- K3TaSe4 [Pnma]: HSE06 computed energy band gap 3.05 eV
- Sb2Si3O9 [P63/m]: r2SCAN+rVV10 computed energy band gap 4.65 eV
- CdCuCsI6 [P2, #3]: HSE06 computed energy band gap 1.77 eV
- CuLi2Si2 [I41/amd, #141]: PBEsol computed energy band gap 0.00 eV